{"compound": "antipolar Pbca Hf0.5Zr0.5O2 co-doped with 3.12% Gd and 3.12% Ga on the cation sublattice and charge-compensated by 1.56% vacancies on the O sublattice", "system": "no applied stress, one SQS realization with cell contents Hf15Zr15GdGaO63", "method": "r2SCAN+rVV10", "remark": "not checked against measurements", "pseudocubic lattice parameter, shortest axis [Å]": 5.021, "intermediate pseudocubic lattice constant [Å]": 5.080, "pseudocubic long-axis length [Å]": 5.237}
{"compound": "a free-standing (-111) film of 8 cation layers cut from monoclinic (P21/c) ZrO2", "system": "bare", "method": "r2SCAN+rVV10", "remark": "not checked against measurements; the k-mesh can miss a band edge", "mean IE of the two faces [eV]": 6.85, "electron affinity referenced to the mean vacuum level of the two surfaces [eV]": 2.99, "computed bandgap (counting any surface states) [eV]": 3.86}
{"compound": "gaseous Zr(OMe)3(OtBu)", "method": "PBE0-D3(BJ)", "molecular dipole [D]": 0.26, "E(HOMO) [eV]": -7.48, "computed E_LUMO − E_HOMO [eV]": 7.17, "zero-point vibrational energy (ZPVE) [kJ mol⁻¹]": 653.9, "standard molar entropy at 298 K [J/(mol K)]": 612, "harmonic frequency of the strongest IR band [cm-1]": 1214}
{"compound": "GaAs", "system": "Mg dopant on a Ga site (MgGa), in the q = -1 charge state", "method": "DFT-r2SCAN", "shortest Mg–As distance around Mg (×4) [Å]": 2.54, "k_stretch(Mg–As) for the 4 nearest As atoms [eV/Å²]": 5.2}
{"compound": "reaction Ir(EtCp)(CO)2* → Ir(CO)2* + (EtCp)* on Ir(111)", "method": "r2SCAN+rVV10//rev-vdW-DF2", "remark": "this method puts whole depositions too far uphill", "energy change of the surface reaction, each species adsorbed on its own [eV]": -0.24}
{"compound": "loss of the CH3C(O)CHC(CH2)O ligand from Ru(CH3C(O)CHC(CH2)O)* to the Ru(10-11) surface, leaving Ru*", "method": "RPBE//rev-vdW-DF2", "energy barrier for the surface reaction from the adsorbed initial state [eV]": 0.80}
{"compound": "amorphous InGaZnO4 of low density (5.24 g/cm³)", "system": "Zn atom (with a share of the trapped electrons; neighbours O at 1.95 and 2.27 Å; H at 1.75 Å; nearest metal Ga at 2.32 Å; 1.75 Å from the defect) at an O vacancy holding one H (charge -1; as H on metal; the missing O was bonded to 1 In and 2 Zn; nearest metals Zn at 1.9 Å, In at 2.4 Å, Zn at 2.8 Å, Ga at 3.2 Å and Ga at 3.4 Å)", "method": "HSE06 on r2SCAN geometries", "remark": "such values missed their lab check; a learned potential made the glass; metals trap two of the electrons, and in HSE06 such forms are almost never as stable as charge +1; the sign means little, as η is near 1", "⁶⁷Zn NQCC (C_Q) [MHz]": 34.5, "electric field gradient asymmetry parameter": 0.98}
{"compound": "(10-16)[1-210] symmetric tilt grain boundary in hcp Os", "method": "RPBE", "remark": "not checked against measurements", "work of separation of the interface [J/m2]": 4.46}
{"compound": "gas-phase dissociative electron attachment e⁻ + AsH2(NHMe) → AsH(NHMe) + H⁻", "method": "B2GP-PLYP-D3(BJ)//ωB97X-D3(BJ)", "remark": "not checked against measurements", "0 K thermochemical limit for the reaction [eV]": 2.29}
{"compound": "Si3Ge (P-4m2) with a substitutional Ga concentration of 7.5×10²⁰/cm³ (6.25% of Ge lattice sites)", "system": "atomically ordered alloy, neutral dopants on a regular lattice, r2SCAN cell of the dopant-free crystal, SOC off", "method": "LAK on r2SCAN geometries", "remark": "not checked against measurements", "valence band maximum minus Fermi energy for the pristine crystal with an equal number of holes in the rigid-band picture [eV]": 0.279, "Fermi-level DOS of the undoped crystal in the rigid-band approximation (RBA) at the same hole density p [per eV per cm³]": 4.5e+21}
{"compound": "wurtzite AlN", "space_group": "P63mc", "system": "interstitial Na, charge +1, no free-carrier scattering, 1e20 defects/cm³", "method": "PBEsol (partly with r2SCAN force constants) + T-matrix and Boltzmann transport", "remark": "the same calculation in r2SCAN missed its lab check on dopants that give free carriers; the defect's scattering is probably a little low", "in-plane (⊥ c) lattice thermal conductivity at 300 K [W/(m·K)]": 198, "lattice contribution to the thermal conductivity in the c direction at 300 K [W/(m·K)]": 176}
{"compound": "Si2ON2", "space_group": "Cmc2_1, #36", "system": "F dopant on an O site (FO), dopant-favourable growth limit, (Δμ_F, Δμ_O) = (-4.32, -4.66) eV with respect to the elements", "method": "r2SCAN with HSE06 band edges", "remark": "not checked against measurements", "energy of formation for net charge +1 with the electron chemical potential at the VBM [eV]": -1.83, "energy of formation for net charge 0 with the electron chemical potential at the VBM [eV]": 2.70, "energy of formation for net charge -1 with the electron chemical potential at the VBM [eV]": 5.90, "E_form (EF at midgap) [eV]": 1.48}
{"compound": "cubic Y2O3", "space_group": "Ia-3, #206", "system": "O self-interstitial (O_{i}), ground-state configuration in each charge state", "method": "DFT-r2SCAN", "remark": "the supercell may bias an open shell's anisotropy; not checked against measurements", "P_min (q = +1, EF at VBM), lowest principal value of the elastic dipole tensor Pij (P > 0 for expansion) [eV]": 3.6, "intermediate principal value of the elastic dipole tensor (positive = expansive) for charge state +1, Fermi level at the VBM [eV]": 7.7, "maximum eigenvalue of the elastic dipole tensor Pij for q = +1 and EF = E_VBM (positive = expansive) [eV]": 12.7}
{"compound": "Ti2InC", "space_group": "P6_3/mmc, #194", "system": "r2SCAN-optimized geometry", "method": "HSE06 + Boltzmann transport with a constant mean free path", "remark": "the same calculation in r2SCAN missed its lab check; the mean Hall coefficient's sign depends on the scattering that is assumed; so anisotropic that a polycrystal's value can lie far from the mean", "low-field ordinary Hall constant at 295 K for a field applied along the a direction (positive if hole-like) [×10⁻¹⁰ m³/C]": -2.32, "initial slope dρ_H/dB of the ordinary Hall resistivity at 295 K for B ∥ c (negative if electron-like) [×10⁻¹⁰ m³/C]": 3.25, "low-field ordinary Hall constant at 295 K, averaged over field directions (positive if hole-like) [×10⁻¹⁰ m³/C]": -0.465}
{"compound": "O-site N dopant in a-In2O3", "system": "4-fold O site, pre-defect In–O distances 2.09/2.14/2.21/2.27 Å", "method": "DD-PBE0", "remark": "a learned potential made the glass; not checked against measurements, and a related check on crystals missed; one site in one model", "(+/-) charge transition level below the CBM [eV]": 0.59, "(+/-) charge transition level above the VBM [eV]": 2.08}
{"compound": "gaseous SnH3(NHtBu)⁺", "system": "doublet, cation of: (tert-butylamido)trihydridotin", "method": "ωB97X-D3(BJ)", "Hirshfeld charge on Sn [e]": 0.60, "partial charge (Hirshfeld) per terminal H on the central Sn [e]": -0.03, "Hirshfeld charge on the tert-butylamido ligand [e]": 0.51, "Sn Hirshfeld spin population": 0.03, "Hirshfeld atomic spin population of each lone hydrogen atom on the central tin": 0.01, "Hirshfeld spin population on the tert-butylamido ligand": 0.95}
{"compound": "O2 on Rh(211)", "method": "optB88-vdW//rev-vdW-DF2", "remark": "the same calculation in rev-vdW-DF2 missed its lab check; some starts fell apart, so it may be short-lived", "Ead (negative = bound) [eV]": -2.24, "ΔE_form (ref. H2O(g) and H2(g)) [eV]": 2.53}
{"compound": "the gas-phase dissociative electron attachment e⁻ + TeO2Cl → TeOCl⁻ + O", "method": "ωB97M-V//ωB97X-D3(BJ)", "remark": "not checked against measurements; a ground state's spin is unsure", "0 K thermochemical limit for the reaction [eV]": 0.06}
{"compound": "gaseous In(SiHCl2)Cl2", "method": "ωB97X-D3(BJ)", "μ_tot [D]": 2.81}
{"compound": "dissociation of adsorbed C2H4 into adsorbed CH2CH and an adsorbed H atom on Al-terminated γ-TiAl(110)", "method": "rev-vdW-DF2", "remark": "not checked against measurements", "energy change of the surface reaction, each species adsorbed on its own [eV]": -0.73}
{"compound": "HfZrO4", "space_group": "Pc, #7", "system": "H at an interstitial site neighboring an Y dopant on a Hf site (H_{i}–Y_{Hf}), polar orthorhombic phase, Hf and Zr in alternate (001) planes, charge 0, C1 symmetry, atom: the defect's H, with 1 O, 1 Zr and 1 Hf as neighbours", "method": "DFT-r2SCAN", "ωE (stiffest axis, all other atoms clamped) [cm-1]": 3486, "single-atom vibrational frequency along the axis of intermediate stiffness with all other atoms frozen [cm-1]": 929, "single-atom vibrational frequency in the softest direction with all other atoms frozen [cm-1]": 716}
{"compound": "a regular Si-Si bond near the interface of SiO2 on Si0.75Ge0.25(001) strained to Si", "system": "1.6 Å into the Si0.75Ge0.25 from interface 1, total charge 0, reaction: among the atoms of Si-Si + H2O, a step that breaks Si-Si and O-H and forms Si-O, Si-H and Si-O", "method": "HISS", "remark": "one path at one site in one model; a more direct path may be much lower; not checked against measurements", "ETS relative to neutral site + H2O(g) [eV]": 2.56}
{"compound": "α-quartz SiO2", "space_group": "P3_221, #154", "system": "vacant O site neighboring a C dopant on a Si site (VO–CSi), in the q = +2 charge state", "method": "DFT-r2SCAN", "remark": "such values missed their lab check; an unsure alignment", "initial-state chemical shift of the silicon 2p binding energy for one atom 3.7 Å from the centre of the defect, referenced to the perfect lattice [eV]": 2.15, "initial-state chemical shift of the silicon 2p binding energy for one atom 3.9 Å from the centre of the defect, referenced to the perfect lattice [eV]": 1.49, "initial-state chemical shift of the silicon 2p binding energy for one atom 4.1 Å from the centre of the defect, referenced to the perfect lattice [eV]": 2.02, "initial-state chemical shift of the oxygen 1s binding energy for one atom 4.2 Å from the centre of the defect, referenced to the perfect lattice [eV]": 3.89, "initial-state chemical shift of the oxygen 1s binding energy for one atom 4.7 Å from the centre of the defect, referenced to the perfect lattice [eV]": 1.62, "initial-state chemical shift of the silicon 2p binding energy for one atom 5.0 Å from the centre of the defect, referenced to the perfect lattice [eV]": 1.97}
{"compound": "gas-phase dissociation ZnMe(O2CH)⁻ → Zn(O2CH) + CH3⁻", "method": "ωB97M-V//ωB97X-D3(BJ)", "remark": "not checked against measurements", "energy of dissociation at 0 K [eV]": 3.18}
{"compound": "gas-phase reaction CaCl2⁻ → CaCl + Cl⁻", "method": "ωB97M-V//ωB97X-D3(BJ)", "remark": "not checked against measurements", "energy of dissociation at 0 K [eV]": 2.36}
{"compound": "non-crystalline HfO2 with 6.7 surface OH groups per square nanometer", "system": "reaction benzaldehyde → benzaldehyde* (bound by its C and its O), 1.19 nm² supercell", "method": "r2SCAN+rVV10", "remark": "this method missed its lab check on barriers; one patch of a glass that a learned potential made", "activation barrier from the adsorbed state [eV]": 0.58, "transition-state energy relative to the separated reactants [eV]": -0.83}
{"compound": "non-polar orthorhombic (Pbcn) Hf0.5Zr0.5O2 with Ge on 3.12% of the cation sites and uncompensated vacancies on 1.56% of the O sites", "system": "stress-free, one quasi-random Zr16Hf15GeO63 cell", "method": "r2SCAN+rVV10", "unit-cell volume per cation site [Å3]": 36.55}
{"compound": "β-Si3N4(0001) surface terminated with 6.0 NH2 and 6.0 NH per nm²", "system": "loss peak (mostly the bend of NH bonded to two Si) in the infrared difference spectrum (after less before, reacting groups only, field normal to the surface, 20 cm-1 line width) of the step N-H* + SiH2I2 → N-SiH2I* + HI, cell area 1.5 nm²", "method": "r2SCAN+rVV10", "remark": "not checked against measurements; the product may have lower forms", "magnitude of the negative IR difference peak per cell, as the intensity of one line of equal height [km/mol]": 10}
{"compound": "F segregant at the Ti-terminated Ru(0001)/TiN(111) coincidence interface", "system": "1.01 nm² of interface per solute atom, surface cell ratio 16:13, relative rotation 13.9°, residual TiN strain 0.3% / 0.3%", "method": "DFT-r2SCAN", "remark": "not checked against measurements; an idealized interface, with no sites tried inside the TiN", "E_seg at the most favorable segregation site, relative to a substitutional site in bulk Ru (negative if bound) [eV]": -3.58}
{"compound": "amorphous In-Ga-Zn oxide (In:Ga:Zn = 1:3:2)", "system": "Ga atom (bonded to 4 O at 1.83 to 1.87 Å), defect-free, quenched sample 7", "method": "r2SCAN with semicore states", "remark": "such values missed their lab check; a learned potential made the glass", "⁷¹Ga QCC (C_Q) [MHz]": -9.5}
{"compound": "polar orthorhombic (Pca21) Hf0.5Zr0.5O2 with La on 3.12% of the cation sites, Sc on 3.12% of the cation sites and compensating vacancies on 1.56% of the O sites", "system": "stress-free, one quasi-random Hf15Zr15LaScO63 cell, uniform polarization reversal with the polar and spacer layers swapping roles", "method": "DFT-r2SCAN", "remark": "not checked against measurements; another path to the same state is lower", "energy barrier to polarisation reversal, ΔEb [meV per formula unit]": 67.7}
{"compound": "Si", "system": "Re at an interstitial site (Re_{i}), charge 0, spin 1/2, about D2 symmetry, nucleus: Si with 4 Si at 2.35 to 2.36 Å, 4.5 Å from the atom with the most spin, mean of 4 alike, the lower in isotropic coupling's size of 2 such", "method": "PBEsol on HSE06 geometries", "remark": "not a gapped ground state in this method; sensitive to the k-mesh", "site spin magnetisation (Voronoi-cell integration) [electrons]": 0.007}